Tl2CSe2S (No. 9)
functional: GGA-PBEsol
volume: 25.0 Å³/atom

ZnPt6La2 (No. 164), (0001) surface plane, 18.2 Å slab
functional: HSE
calculated band gap: 0.00 eV